First-principles data

Q: What does r2SCAN+rVV10 give for K2TeSe3 (Pnma, no. 62)?
A: The mass per unit volume is 3.61 g/cc, the decomposition energy ΔEd (compound minus competing phases) is 62 meV atom⁻¹ and the cohesive energy is 2.85 eV atom⁻¹.